Calculations on Ga2GeSe (I-42d) (under 2 GPa pressure) with hybrid DFT (HSE06) (remark: without LO-TO splitting) yield a highest Γ-point phonon frequency of 307 1/cm.
Calculations on K2GeBr4 (C2/m) with hybrid DFT (HSE06) (remark: without LO-TO splitting) yield a highest Γ-point phonon frequency of 150 1/cm.
With DFT (r2SCAN), we obtain for ScAg3As2O8 (C2/m) (under 8 GPa pressure) (remark: without LO-TO splitting) a highest Γ-point phonon frequency of 889 1/cm.
Calculations on SnSi3 (Pmmn) with hybrid DFT (HSE06) (remark: without LO-TO splitting) yield a highest Γ-point phonon frequency of 506 1/cm.
Calculations on SrSn2Sb2 (R-3m) with DFT-PBEsol (remark: without LO-TO splitting) yield a highest Γ-point phonon frequency of 159 1/cm.
Calculations on Rh2PtNiAl4 (R-3m) with DFT (r2SCAN) (remark: without LO-TO splitting) yield a highest Γ-point phonon frequency of 337 1/cm.
With DFT-PBEsol, we obtain for Sc4Ga3N7 (R3m) (remark: without LO-TO splitting) a highest Γ-point phonon frequency of 671 1/cm.
With DFT-PBEsol, we obtain for HZO (P-4m2) (under 5 GPa pressure) (remark: without LO-TO splitting) a highest Γ-point phonon frequency of 675 1/cm.